DFT results

## CBrN (space group Pmmn, orthorhombic)
HSE06+BSE results
exciton binding energy (lowest direct state): 2.486 eV
lowest bright exciton energy: 4.052 eV
RI at 589 nm (incl. excitons): 1.776

## ZrSn3SSe7 (space group P3m1)
r2SCAN+D3(BJ) results
me*: 0.50 m0